Simulation summary

Compound	Case	Theory	Potential energy gain after 1.82 fs [eV]	Potential energy gain after 4.69 fs [eV]	Potential energy gain after 9.85 fs [eV]	Potential energy gain after 17.45 fs [eV]
rearranged form of bare monoclinic HfO2(001), then modified (added HCl: 0.9 per nm²)	recoil ejection of H from the surface, single trajectory, topmost H bonded to 1 surface O atom and given 5.566 eV of kinetic energy along the outward normal, 1.06 nm² supercell, T = 0 K	r2SCAN molecular dynamics	2.54	4.58	5.19	5.34